AlIn2P2Sb [I-4m2] by PW91 (remark: doubtful: the gap is so narrow that the bands may be inverted) -> m_h* (harmonic average over directions) 0.090 m_0
D03 TaW3 by revPBE -> density of states within about 0.2 eV of the Fermi energy 0.396 states/eV per atom, average Fermi velocity 7.470 10⁵ m/s
FeNa2O4 [Cmcm], FM spin arrangement by r²SCAN -> ΔE_f -1.47 eV per atom; vs measured: FeNa2O4 (phase not stated): formation enthalpy = -251 kcal/mol
ClCsGeI2 [Pmmm], using the CsSnClI2 cell parameters by GGA-PBE -> calculated lowest direct band-gap energy E_dir 2.196 eV
BaCaAsI [Pmm2] by GGA-PBEsol -> lowest zone-centre optic mode frequency (negative when imaginary) 17.36 cm⁻¹
GeSSnTe [P4/mmm], under 1 GPa pressure by r²SCAN -> ΔV/V -1.794 %
HfTaC2 [P-4m2], +2% biaxial strain in the (100) plane by GGA-PBEsol -> average volume per atom 14.9 A^3/atom
Hf9Mo4Ni [P63/mmc] by GGA-PBE -> total magnetic moment per atom 0.00 Bohr magnetons per atom
Hg4SeTe3 [R3m] by GGA-PBEsol -> average volume per atom 33.2 A^3/atom
HfO8Si2Ti [I-4m2] by GGA-PBE (remark: doubtful) -> electron band mass 3.51 m_0
MoNb [Cmmm], (100)-plane biaxial strain: +3%, cell clamped out of plane by r²SCAN -> mean nearest-neighbour distance 2.825 angstrom, minimum first-shell distance around Mo 2.825 angstrom, longest Mo–X distance (X = first-shell neighbor) 2.863 angstrom
MoRu2Ti [P4/mmm], uniaxial strain ε = +3% along [001] by GGA-PBE -> a-axis lattice constant 2.958 angstrom, lattice constant c 6.783 angstrom, density ρ 9.680 g/cm³, mean nearest-neighbour distance 2.659 angstrom, minimum first-shell distance around Mo 2.765 angstrom, longest Mo–X distance (X = first-shell neighbor) 3.392 angstrom
Ga2SeS [P63mc], +1% uniaxial strain along [1-100] by PBEsol+D3 -> average volume per atom 22.5 A^3/atom
GeSi2 [Cm], under 2 GPa pressure by GGA-PBE (remark: doubtful) -> electron band mass 0.29 m_0
InPt2SbY [P4/nmm] by PET-MAD-S 1.6 (machine-learned potential) -> average volume per atom 22.6 A^3/atom
NbO4Sc [P-4m2], using the YNbO4 cell parameters by GGA-PBE (remark: doubtful) -> electron band mass 0.65 m_0